Simulation summary

1. Ni₅Co in P4/mmm, under uniaxial strain of -1.6% in the [110] direction: HSE03 density of states within about 0.2 eV of the Fermi level 0.445 states/eV per atom, spin polarisation near the Fermi level -56.83 %, largest spin moment on one atom 2.205 μB
2. ruthenium(IV) oxide in P4₂/mnm, (110) plane strained biaxially by +2%: r²SCAN+SOC density of states within about 0.2 eV of the Fermi level 0.512 states/eV per atom, energy relative to the unstrained cell 17.06 meV/atom, mean in-plane stress, positive in tension 12.67 GPa
3. Al₃ZnSc₂ in R3̄m, (0001) plane strained biaxially by +1.5%: PBEsol density of states within about 0.2 eV of the Fermi level 0.736 states/eV per atom, energy relative to the unstrained cell 5.105 meV/atom, mean in-plane stress, positive in tension 3.012 GPa
4. In4N2PAs in Pm: PBEsol density of states within about 0.2 eV of the Fermi level 0.161 states/eV per atom
5. molybdenum trisulfide in Imma, +2% biaxial (001) strain at constant perpendicular cell length: GFN1-xTB (tight binding) density of states within about 0.2 eV of the Fermi level 0.497 states/eV per atom, energy relative to the unstrained cell 9.105 meV/atom, mean in-plane stress, positive in tension 3.727 GPa
6. PtLaGe₃ in I4mm: HSE06 density of states within about 0.2 eV of the Fermi level 0.201 states/eV per atom
7. Al₂TiSi in I4/mmm, in the unit cell of ZrAl₂Si: HISS+SOC density of states within about 0.2 eV of the Fermi level 0.348 states/eV per atom, mean Fermi velocity 4.652 10⁵ m/s
8. ordered Ta₀.₂Nb₀.₈ in R3̄m: r2SCAN density of states within about 0.2 eV of the Fermi level 1.343 states/eV per atom
9. AuAs in Cmcm: r2SCAN density of states within about 0.2 eV of the Fermi level 0.338 states/eV per atom, mean Fermi velocity 6.783 10⁵ m/s, Drude plasma energy (mean over directions) 5.183 eV, resistivity times mean free path, ρλ (mean over directions) 16.40 10⁻¹⁶ Ω m²
10. SnGaAg₂ in P4/mmm: PBEsol density of states within about 0.2 eV of the Fermi level 0.314 states/eV per atom, mean Fermi velocity 11.94 10⁵ m/s, elastic constant C11 102.7 GPa, elastic constant C12 67.30 GPa, elastic constant C13 71.02 GPa, elastic constant C33 118.2 GPa
11. NiNb₂ in Fmmm: AM05 density of states within about 0.2 eV of the Fermi level 0.814 states/eV per atom, mean Fermi velocity 4.539 10⁵ m/s
12. ZnCu₂Pd₂ in I4/mmm: WC density of states within about 0.2 eV of the Fermi level 0.252 states/eV per atom